{"compound": "Ta4SSe7", "space_group": "P3m1", "method": "r2SCAN meta-GGA", "remark": "doubtful: it includes the strain energy of another functional's geometry", "ΔH_f [eV per atom]": -0.9}
{"compound": "HgPbS₂", "space_group": "No. 187", "method": "vdW-DF-C09", "remark": "doubtful: it includes the strain energy of another functional's geometry", "ΔH_f [eV per atom]": -0.2}
{"compound": "CdSnPBi", "space_group": "No. 160", "method": "GGA-PBEsol", "ΔH_f [eV per atom]": 0.0}
{"compound": "KRbInLiCl6", "space_group": "F-43m", "method": "PET-OMat-S (machine-learned potential)", "ΔH_f [eV per atom]": -1.8}
{"compound": "Sn₂CuCo", "space_group": "No. 164", "method": "GGA-PBEsol", "ΔH_f [eV per atom]": -0.1}
{"compound": "Al₂CoRh", "space_group": "No. 123", "method": "DFT-LDA", "remark": "doubtful: it includes the strain energy of another functional's geometry", "ΔH_f [eV per atom]": -0.8}
{"compound": "W3P", "space_group": "I-42m", "method": "GGA-PBE", "remark": "doubtful: it includes the strain energy of another functional's geometry", "ΔH_f [eV per atom]": -0.1}
{"compound": "Zn₄Mg₃O₇", "space_group": "No. 160", "system": "14% unlike-species pairs, R3m ordering", "method": "GGA-PBEsol", "remark": "doubtful: it includes the strain energy of another functional's geometry", "ΔH_f [eV per atom]": -1.9}
{"compound": "SnHfSr₂O₆", "space_group": "No. 225", "method": "GGA-PBEsol", "ΔH_f [eV per atom]": -2.9}
{"compound": "GaZnAuAs₂", "space_group": "No. 10", "method": "PET-MAD-S 1.6 (machine-learned potential)", "remark": "doubtful: it relaxed to a cell whose proportions differ from the given one's by over 8%", "ΔH_f [eV per atom]": 0.1}
{"compound": "CdS (cadmium monosulfide)", "space_group": "No. 186", "expt.": "CdS (α, wurtzite, P63mc): formation enthalpy -34.5 kcal/mol (298 K)", "method": "MACE-MPA-0 (machine-learned potential)", "ΔH_f [eV per atom]": -0.6}
{"compound": "SnZr₂HfSe₈", "space_group": "No. 8", "method": "rev-vdW-DF2", "remark": "doubtful: it includes the strain energy of another functional's geometry", "ΔH_f [eV per atom]": -1.1}
{"compound": "ReMoS₃Se", "space_group": "No. 156", "method": "GGA-PBE", "remark": "doubtful: it includes the strain energy of another functional's geometry", "ΔH_f [eV per atom]": -0.5}
{"compound": "Sn₃NbS₈", "space_group": "No. 166", "method": "PW91", "remark": "doubtful: it includes the strain energy of another functional's geometry", "ΔH_f [eV per atom]": -0.5}
{"compound": "BaTiS₃ (barium titanium trisulfide)", "space_group": "No. 38", "method": "MACE-MPA-0 (machine-learned potential)", "ΔH_f [eV per atom]": -1.6}
{"compound": "Cs₆OBr₄", "space_group": "No. 167", "method": "revTPSS", "remark": "doubtful: it includes the strain energy of another functional's geometry", "ΔH_f [eV per atom]": -1.7}
{"compound": "HfSi2N4", "space_group": "Imma", "method": "MACE-MPA-0+D3(BJ) (machine-learned potential)", "ΔH_f [eV per atom]": -1.1}
{"compound": "ZnIn2Se4", "space_group": "I-4", "method": "GGA-PBEsol", "ΔH_f [eV per atom]": -0.6}
{"compound": "rock-salt tantalum(IV) carbide", "expt.": "formation enthalpy -142.7 kJ/mol, or -0.7395 eV/atom (cubic, 298 K)", "method": "AM05", "ΔH_f [eV per atom]": -0.7}
{"compound": "SnIn₂Pd₉", "space_group": "No. 164", "method": "SCAN", "remark": "doubtful: it includes the strain energy of another functional's geometry", "ΔH_f [eV per atom]": -0.5}
{"compound": "Al₃Ga₅As₄Sb₄", "space_group": "No. 8", "method": "SevenNet-l3i5 (machine-learned potential)", "ΔH_f [eV per atom]": -0.2}
{"compound": "TiIrCo2", "space_group": "P4/mmm", "method": "MACE-MPA-0 (machine-learned potential)", "ΔH_f [eV per atom]": -0.4}
{"compound": "Co₂RhIr", "space_group": "No. 166", "method": "SevenNet-0 (machine-learned potential)", "ΔH_f [eV per atom]": 0.1}
{"compound": "WC-type niobium(III) nitride", "space_group": "No. 187", "expt.": "NbN (phase not stated): formation enthalpy -236.4 kJ/mol (298.15 K)", "method": "GGA-PBE", "ΔH_f [eV per atom]": -1.2}
{"compound": "InAlTe2", "space_group": "R-3m", "method": "PET-MAD-S 1.6 (machine-learned potential)", "ΔH_f [eV per atom]": -0.4}
{"compound": "In2O3", "space_group": "C2/m", "expt.": "In2O3 (Ia-3): formation enthalpy -221.3 kcal/mol (298 K)", "method": "DFT-LDA", "remark": "doubtful: it includes the strain energy of another functional's geometry", "ΔH_f [eV per atom]": -1.9}
{"compound": "Ga₂PtLi", "space_group": "No. 225", "method": "GGA-PBE", "ΔH_f [eV per atom]": -0.6}
{"compound": "SnCd3Zn2O6", "space_group": "P3m1", "method": "DFT-LDA", "remark": "doubtful: it includes the strain energy of another functional's geometry", "ΔH_f [eV per atom]": -1.2}
{"compound": "ordered Hg₀.₅Mg₀.₅Se", "space_group": "No. 156", "method": "WC", "ΔH_f [eV per atom]": -0.7}
{"compound": "SnTiO2S", "space_group": "P4/mmm", "method": "GGA-PBE", "ΔH_f [eV per atom]": -1.7}
{"compound": "Pb₆SeTe₅", "space_group": "No. 12", "method": "GGA-PBE", "ΔH_f [eV per atom]": -0.4}
{"compound": "GaAl2BAs4", "space_group": "Pm", "method": "GGA-PBE", "ΔH_f [eV per atom]": -0.2}